When a neutral Ge vacancy (next to 4 Si) in SnGeSi (space group P3m1) (24-atom cell, from the pure elements) is calculated with r²SCAN+D3(BJ), the defect formation energy is 2.00 eV.

We ran PET-OMAD-S (machine-learned potential) on a neutral Au antisite on the Ag site in AgAu (space group P-6m2, hexagonal) (36-atom cell, Ag-rich) and found that its defect formation energy is 0.07 eV.